When the gas-phase ligand exchange WOF4 + AlCl3 → WOClF3 + AlCl2F is calculated with ωB97X-D3(BJ), the W-Cl distance (new bond in the first product) is 2.27 Å, the W-Cl Mayer bond order (new bond in the first product) is 1.13, the Hirshfeld charge on the W in the first product is 0.92 e, the Al-F distance (new bond in the second product) is 1.64 Å, the Al-F Mayer bond order (new bond in the second product) is 1.15 and the Hirshfeld charge on the Al in the second product is 0.64 e. When the ligand redistribution WF6(g) + AlCl3(g) → WClF5(g) + AlCl2F(g) is calculated with ωB97X-D3(BJ), the W-Cl distance (new bond in the first product) is 2.26 Å, the W-Cl Mayer bond order (new bond in the first product) is 1.21, the Hirshfeld charge on the W in the first product is 0.91 e, the Al-F distance (new bond in the second product) is 1.64 Å, the Al-F Mayer bond order (new bond in the second product) is 1.15 and the Hirshfeld charge on the Al in the second product is 0.64 e. When the product complex of the gas-phase reaction WCl5 + Si(NH2)4 → W(NH2)Cl4 + SiCl(NH2)3 (doublet; second reactant: a molecular model of an amino group; surface modeled: silicon nitride) is calculated with ωB97X-D3(BJ), the W-Cl distance (bond that the reaction breaks) is 4.15 Å, the W-Cl Mayer bond order (bond that the reaction breaks) is 0.00, the Si-N distance (bond that the reaction breaks) is 3.36 Å, the Si-N Mayer bond order (bond that the reaction breaks) is 0.03, the W-N distance (bond that the reaction forms) is 1.92 Å and the W-N Mayer bond order (bond that the reaction forms) is 1.37. We ran ωB97X-D3(BJ) on the homogeneous gas-phase protolytic reaction between WCl6 and CH3OH producing W(CH3O)Cl5 and HCl and found that its W-Cl distance (reacting bond in the first reactant) is 2.27 Å, its W-Cl Mayer bond order (reacting bond in the first reactant) is 1.17, its Hirshfeld charge on the W in the first reactant is 0.57 e, its H-O distance (reacting bond in the second reactant) is 0.96 Å and its H-O Mayer bond order (reacting bond in the second reactant) is 0.98.